Relaxed structures from a DFT study of SiCl2 adsorbed on Co/Si-terminated CoSi(100) precovered with 16.2 Si per nm²

They can include metastable forms and reference structures, such as a clean host or a free molecule. Learned potentials proposed many of the starting structures, and made any amorphous part.

A slab (Cl2Co48Si68), relaxed in rev-vdW-DF2 with the first 48 atoms held:
118
Lattice="12.4992 0 0 -3.1248 9.3744 0 0 0 25" pbc="T T F"
Co 0 2.219 6
Co 6.25 2.219 6
Co 3.125 5.344 6
Co 9.374 5.344 6
Co 0 8.469 6
Co 6.25 8.469 6
Si 0.983 0 6.055
Si 7.232 0 6.055
Si 4.107 3.125 6.055
Si 10.357 3.125 6.055
Si 0.983 6.25 6.055
Si 7.232 6.25 6.055
Si 4.687 0.58 6.874
Si 10.937 0.58 6.874
Co 2.468 1.562 6.929
Co 8.718 1.562 6.929
Si 1.562 3.704 6.874
Si 7.812 3.704 6.874
Co -0.657 4.687 6.929
Co 5.593 4.687 6.929
Si -1.562 6.829 6.874
Si 4.687 6.829 6.874
Co 2.468 7.812 6.929
Co 8.718 7.812 6.929
Co 4.687 2.468 8.21
Co 10.937 2.468 8.21
Co 1.562 5.593 8.21
Co 7.812 5.593 8.21
Co -1.562 8.718 8.21
Co 4.687 8.718 8.21
Si 0.58 1.562 8.264
Si 6.829 1.562 8.264
Si 3.704 4.687 8.264
Si 9.954 4.687 8.264
Si 0.58 7.812 8.264
Si 6.829 7.812 8.264
Co 5.344 0 9.139
Co 11.594 0 9.139
Si 3.125 0.983 9.084
Si 9.374 0.983 9.084
Co 2.219 3.125 9.139
Co 8.469 3.125 9.139
Si 0 4.107 9.084
Si 6.25 4.107 9.084
Co -0.906 6.25 9.139
Co 5.344 6.25 9.139
Si 3.125 7.232 9.084
Si 9.374 7.232 9.084
Co 0.026 2.224 10.423
Co 6.235 2.203 10.438
Co 3.128 5.324 10.427
Co 9.374 5.343 10.427
Co 0.006 8.47 10.442
Co 6.247 8.451 10.429
Si 0.993 0.01 10.48
Si 7.232 0.003 10.477
Si 4.111 3.11 10.495
Si 10.363 3.141 10.452
Si 0.979 6.245 10.483
Si 7.238 6.254 10.493
Si 4.71 0.565 11.323
Si 10.929 0.574 11.264
Co 8.713 1.57 11.315
Si 1.57 3.694 11.314
Si 7.81 3.721 11.275
Co -0.646 4.693 11.338
Co 5.615 4.665 11.341
Si -1.567 6.85 11.284
Si 4.707 6.811 11.293
Co 2.468 7.799 11.335
Co 8.726 7.839 11.35
Co 2.505 1.565 11.367
Co 10.978 2.424 12.555
Si 0.619 1.567 12.716
Si 3.746 4.64 12.697
Si 9.961 4.653 12.72
Co 1.57 5.54 12.667
Co 7.831 5.629 12.672
Si 6.838 7.848 12.747
Co -1.557 8.742 12.694
Co 4.725 8.707 12.651
Si 6.842 1.551 12.756
Co 4.692 2.409 12.753
Si 0.592 7.767 12.789
Si 3.126 7.079 13.385
Si 3.153 0.889 13.517
Si 9.367 0.959 13.471
Co 8.448 3.107 13.487
Si -0.063 4.044 13.536
Si 6.292 3.985 13.485
Co -0.948 6.186 13.472
Si 9.417 7.216 13.489
Co 11.514 0.035 13.595
Co 5.342 6.161 13.593
Co 2.221 3.14 13.664
Co 2.254 9.267 13.667
Si 11.416 2.112 14.85
Si 4.281 8.761 14.878
Si 7.257 6.317 14.966
Si 4.645 2.786 15.113
Si 2.109 5.131 15.051
Si -1.592 9.105 15.062
Si 8.79 4.518 15.22
Si 1.193 1.992 15.42
Si 0.242 6.394 15.451
Si 0.79 8.699 15.458
Si 10.436 6.183 15.605
Si 3.979 6.507 15.614
Si 9.225 2.3 15.697
Si 7.945 8.47 15.687
Si 5.615 4.881 15.898
Si 5.587 0.799 16.006
Si 8.982 0.109 16.487
Si 2.736 3.356 16.46
Si -2.568 8.073 17
Si 7.06 0.353 17.833
Cl 3.309 8.063 18.91
Cl 7.133 1.956 19.149

A slab (Cl2Co48Si68), relaxed in rev-vdW-DF2 with the first 48 atoms held:
118
Lattice="12.4992 0 0 -3.1248 9.3744 0 0 0 25" pbc="T T F"
Co 0 2.219 6
Co 6.25 2.219 6
Co 3.125 5.344 6
Co 9.374 5.344 6
Co 0 8.469 6
Co 6.25 8.469 6
Si 0.983 0 6.055
Si 7.232 0 6.055
Si 4.107 3.125 6.055
Si 10.357 3.125 6.055
Si 0.983 6.25 6.055
Si 7.232 6.25 6.055
Si 4.687 0.58 6.874
Si 10.937 0.58 6.874
Co 2.468 1.562 6.929
Co 8.718 1.562 6.929
Si 1.562 3.704 6.874
Si 7.812 3.704 6.874
Co -0.657 4.687 6.929
Co 5.593 4.687 6.929
Si -1.562 6.829 6.874
Si 4.687 6.829 6.874
Co 2.468 7.812 6.929
Co 8.718 7.812 6.929
Co 4.687 2.468 8.21
Co 10.937 2.468 8.21
Co 1.562 5.593 8.21
Co 7.812 5.593 8.21
Co -1.562 8.718 8.21
Co 4.687 8.718 8.21
Si 0.58 1.562 8.264
Si 6.829 1.562 8.264
Si 3.704 4.687 8.264
Si 9.954 4.687 8.264
Si 0.58 7.812 8.264
Si 6.829 7.812 8.264
Co 5.344 0 9.139
Co 11.594 0 9.139
Si 3.125 0.983 9.084
Si 9.374 0.983 9.084
Co 2.219 3.125 9.139
Co 8.469 3.125 9.139
Si 0 4.107 9.084
Si 6.25 4.107 9.084
Co -0.906 6.25 9.139
Co 5.344 6.25 9.139
Si 3.125 7.232 9.084
Si 9.374 7.232 9.084
Co 0.019 2.221 10.438
Co 6.234 2.201 10.43
Co 3.126 5.326 10.429
Co 9.383 5.345 10.427
Co 0.004 8.466 10.443
Co 6.251 8.461 10.426
Si 0.991 0.006 10.492
Si 7.232 0.003 10.463
Si 4.105 3.113 10.484
Si 10.368 3.135 10.468
Si 0.983 6.244 10.485
Si 7.245 6.265 10.482
Si 4.695 0.564 11.309
Si 10.933 0.581 11.279
Co 8.718 1.564 11.315
Si 1.572 3.693 11.324
Si 7.813 3.719 11.258
Co -0.635 4.686 11.345
Co 5.615 4.674 11.318
Si -1.568 6.848 11.288
Si 4.711 6.811 11.285
Co 2.47 7.813 11.345
Co 2.488 1.557 11.377
Co 8.733 7.845 11.361
Co 10.968 2.42 12.605
Co 7.845 5.613 12.636
Co 4.708 8.697 12.622
Si 6.833 1.53 12.711
Co 4.707 2.412 12.699
Si 9.97 4.644 12.738
Si 3.76 4.662 12.691
Co 1.592 5.567 12.682
Si 6.838 7.843 12.73
Co -1.528 8.724 12.729
Si 0.605 1.546 12.759
Si 0.6 7.772 12.766
Si 6.29 4 13.445
Si 3.136 7.123 13.416
Si 3.17 0.896 13.52
Si 9.319 0.952 13.474
Co 8.43 3.091 13.474
Si -0.027 4.085 13.54
Co -0.961 6.192 13.472
Si 9.413 7.21 13.507
Co 2.269 3.137 13.637
Co 5.384 6.166 13.569
Co 11.451 0.044 13.655
Co 2.248 9.294 13.724
Si 11.627 2.23 14.914
Si 7.311 6.185 14.941
Si 4.435 8.698 14.906
Si 4.679 2.761 15.021
Si 2.205 5.009 15.063
Si -1.367 8.945 15.141
Si 8.882 4.441 15.259
Si 1.372 1.848 15.392
Si 0.327 6.223 15.416
Si 0.942 8.486 15.504
Si 4.029 6.475 15.583
Si 8.281 2.247 15.697
Si -1.94 6.049 15.662
Si 8.275 8.166 15.698
Si 10.051 0.687 15.828
Si 6.209 1.134 15.806
Si 5.629 4.846 15.925
Si 2.849 3.237 16.473
Si -2.348 7.929 17.092
Si 1.988 9.298 17.451
Cl 3.057 7.901 18.567
Cl 3.973 0.979 18.83

A slab (Cl2Co48Si68), relaxed in rev-vdW-DF2 with the first 48 atoms held:
118
Lattice="12.4992 0 0 -3.1248 9.3744 0 0 0 25" pbc="T T F"
Co 0 2.219 6
Co 6.25 2.219 6
Co 3.125 5.344 6
Co 9.374 5.344 6
Co 0 8.469 6
Co 6.25 8.469 6
Si 0.983 0 6.055
Si 7.232 0 6.055
Si 4.107 3.125 6.055
Si 10.357 3.125 6.055
Si 0.983 6.25 6.055
Si 7.232 6.25 6.055
Si 4.687 0.58 6.874
Si 10.937 0.58 6.874
Co 2.468 1.562 6.929
Co 8.718 1.562 6.929
Si 1.562 3.704 6.874
Si 7.812 3.704 6.874
Co -0.657 4.687 6.929
Co 5.593 4.687 6.929
Si -1.562 6.829 6.874
Si 4.687 6.829 6.874
Co 2.468 7.812 6.929
Co 8.718 7.812 6.929
Co 4.687 2.468 8.21
Co 10.937 2.468 8.21
Co 1.562 5.593 8.21
Co 7.812 5.593 8.21
Co -1.562 8.718 8.21
Co 4.687 8.718 8.21
Si 0.58 1.562 8.264
Si 6.829 1.562 8.264
Si 3.704 4.687 8.264
Si 9.954 4.687 8.264
Si 0.58 7.812 8.264
Si 6.829 7.812 8.264
Co 5.344 0 9.139
Co 11.594 0 9.139
Si 3.125 0.983 9.084
Si 9.374 0.983 9.084
Co 2.219 3.125 9.139
Co 8.469 3.125 9.139
Si 0 4.107 9.084
Si 6.25 4.107 9.084
Co -0.906 6.25 9.139
Co 5.344 6.25 9.139
Si 3.125 7.232 9.084
Si 9.374 7.232 9.084
Co 0.024 2.232 10.43
Co 6.242 2.21 10.421
Co 3.127 5.33 10.441
Co 9.377 5.341 10.429
Co -0.002 8.454 10.437
Co 6.248 8.45 10.425
Si 0.987 0.005 10.48
Si 7.234 0.005 10.467
Si 4.109 3.125 10.48
Si 10.366 3.142 10.46
Si 0.984 6.232 10.5
Si 7.238 6.251 10.493
Si 4.695 0.556 11.293
Si 10.93 0.576 11.265
Co 2.487 1.569 11.346
Co 8.72 1.571 11.317
Si 1.583 3.708 11.335
Si 7.813 3.716 11.275
Co -0.624 4.685 11.349
Co 5.61 4.675 11.344
Si -1.569 6.838 11.289
Si 4.707 6.813 11.3
Co 2.465 7.79 11.347
Co 8.72 7.831 11.352
Co 10.979 2.426 12.58
Co 4.706 8.724 12.627
Si 0.627 1.564 12.72
Si 6.828 1.567 12.716
Co 4.693 2.419 12.659
Si 9.966 4.638 12.731
Si 3.762 4.664 12.732
Co 7.839 5.604 12.657
Si 6.827 7.849 12.747
Co -1.567 8.732 12.688
Co 1.607 5.546 12.758
Si 0.58 7.75 12.778
Si 3.159 7.128 13.439
Si 3.156 0.876 13.466
Si 9.357 0.937 13.489
Co 8.459 3.086 13.5
Si -0.044 4.027 13.548
Si 6.294 3.973 13.501
Co -0.945 6.165 13.478
Si 9.413 7.201 13.496
Co 11.522 0.035 13.572
Co 5.361 6.188 13.626
Co 2.203 9.278 13.56
Co 2.259 3.115 13.703
Si 11.376 2.069 14.869
Si 7.278 6.319 14.931
Si 4.174 8.906 14.855
Si 4.516 2.719 14.986
Si -1.596 9.125 15.066
Si 8.766 4.478 15.249
Si 2.164 5.186 15.165
Si 1.154 2.006 15.444
Si 0.263 6.458 15.429
Si 0.825 8.776 15.439
Si 10.446 6.155 15.593
Si 4.109 6.522 15.685
Si 7.942 8.48 15.655
Si 9.2 2.252 15.771
Si 5.66 4.714 15.822
Si 5.625 0.874 15.995
Si 2.73 3.335 16.482
Si 5.875 9.363 16.452
Si -2.576 8.046 16.974
Si 4.795 7.661 17.712
Cl 6.136 6.621 18.924
Cl 3.165 8.123 18.913

A slab (Co48Si67), relaxed in rev-vdW-DF2 with the first 48 atoms held:
115
Lattice="12.4992 0 0 -3.1248 9.3744 0 0 0 25" pbc="T T F"
Co 0 2.219 6
Co 6.25 2.219 6
Co 3.125 5.344 6
Co 9.374 5.344 6
Co 0 8.469 6
Co 6.25 8.469 6
Si 0.983 0 6.055
Si 7.232 0 6.055
Si 4.107 3.125 6.055
Si 10.357 3.125 6.055
Si 0.983 6.25 6.055
Si 7.232 6.25 6.055
Si 4.687 0.58 6.874
Si 10.937 0.58 6.874
Co 2.468 1.562 6.929
Co 8.718 1.562 6.929
Si 1.562 3.704 6.874
Si 7.812 3.704 6.874
Co -0.657 4.687 6.929
Co 5.593 4.687 6.929
Si -1.562 6.829 6.874
Si 4.687 6.829 6.874
Co 2.468 7.812 6.929
Co 8.718 7.812 6.929
Co 4.687 2.468 8.21
Co 10.937 2.468 8.21
Co 1.562 5.593 8.21
Co 7.812 5.593 8.21
Co -1.562 8.718 8.21
Co 4.687 8.718 8.21
Si 0.58 1.562 8.264
Si 6.829 1.562 8.264
Si 3.704 4.687 8.264
Si 9.954 4.687 8.264
Si 0.58 7.812 8.264
Si 6.829 7.812 8.264
Co 5.344 0 9.139
Co 11.594 0 9.139
Si 3.125 0.983 9.084
Si 9.374 0.983 9.084
Co 2.219 3.125 9.139
Co 8.469 3.125 9.139
Si 0 4.107 9.084
Si 6.25 4.107 9.084
Co -0.906 6.25 9.139
Co 5.344 6.25 9.139
Si 3.125 7.232 9.084
Si 9.374 7.232 9.084
Co 0.017 2.224 10.421
Co 6.241 2.202 10.432
Co 3.13 5.337 10.429
Co 9.373 5.343 10.428
Co 6.243 8.45 10.434
Co 0.004 8.462 10.438
Si 0.987 0.003 10.479
Si 4.113 3.117 10.484
Si 10.359 3.139 10.456
Si 0.98 6.243 10.486
Si 7.237 6.253 10.498
Si 4.111 9.37 10.49
Si 4.703 0.56 11.309
Si 10.926 0.568 11.268
Co 8.719 1.564 11.325
Si 1.57 3.694 11.31
Si 7.814 3.718 11.277
Co -0.644 4.686 11.333
Co 5.617 4.667 11.332
Si -1.571 6.841 11.285
Si 4.712 6.818 11.308
Co 2.476 7.8 11.349
Co 2.494 1.566 11.35
Co 8.72 7.828 11.35
Co 10.965 2.425 12.561
Si 6.837 1.54 12.748
Si 0.619 1.569 12.707
Co 4.698 2.417 12.7
Si 3.75 4.643 12.698
Si 9.961 4.648 12.733
Co 1.581 5.531 12.67
Co 7.845 5.631 12.677
Co -1.559 8.733 12.679
Co 4.714 8.721 12.701
Si 0.585 7.752 12.777
Si 6.834 7.845 12.778
Si 3.137 7.102 13.414
Si 3.161 0.879 13.476
Si 9.359 0.944 13.51
Co 8.446 3.097 13.483
Si -0.052 4.035 13.529
Si 6.296 3.977 13.473
Co -0.94 6.169 13.465
Si 9.424 7.225 13.514
Co 11.533 0.043 13.565
Co 5.343 6.139 13.574
Co 2.214 9.258 13.606
Co 2.242 3.117 13.663
Si 11.389 2.119 14.857
Si 2.115 5.163 15.043
Si 7.269 6.286 14.963
Si 4.256 8.875 15.027
Si 4.586 2.738 15.056
Si -1.577 9.111 15.052
Si 8.784 4.433 15.273
Si 1.168 1.988 15.408
Si 0.817 8.734 15.447
Si 0.246 6.426 15.461
Si 10.461 6.09 15.582
Si 4.002 6.545 15.598
Si 7.758 8.528 15.619
Si 9.202 2.196 15.743
Si 5.578 4.854 15.829
Si 5.616 0.824 16.038
Si 2.717 3.363 16.422
Si 8.93 0.051 16.784
Si 9.786 8.004 16.828
